Calculated properties

At the r2SCAN+U level, RbCr2F6 (Imma) shows a density of 3.61 g/cm³.

At the DFT-r2SCAN level, BaGdAu2Ge2 (P-3m1) shows a density of 9.39 g/cm³, a cohesive energy of 4.25 eV/atom and a states at Fermi level of 0.35 per eV per atom.

At the DFT-PBE level, K2PdBi2 (Cmcm) shows a density of 5.86 g/cm³, a cohesive energy of 2.41 eV/atom and a states at Fermi level of 0.61 per eV per atom.

At the DFT-r2SCAN level, CoRh (P-6m2) shows a density of 10.67 g/cm³, a cohesive energy of 5.07 eV/atom and a states at Fermi level of 0.78 per eV per atom.

Measurements on AgAuS (petrovskaite) find a density of 9.44 g/cm³ (X-ray density). At the r2SCAN+rVV10 level, AgAuS (C2/m) shows a density of 9.37 g/cm³ and a cohesive energy of 3.46 eV/atom.

According to r2SCAN+D4, (CNCl)2(C2Cl4) (C2/m) has a density of 1.59 g/cm³.

At the DFT-r2SCAN level, SrCa2N2 (Pbcn) shows a density of 3.51 g/cm³, an energy above competing phases of 60 meV/atom and a cohesive energy of 3.91 eV/atom.

At the DFT-r2SCAN level, AgAsF6 (R-3m) shows a density of 4.88 g/cm³, an energy above competing phases of 7 meV/atom and a cohesive energy of 3.45 eV/atom.